Calculated properties

r2SCANh predicts that cubic InBa3O4Cl (space group No. 215) has a volume of 22 Å³ per atom.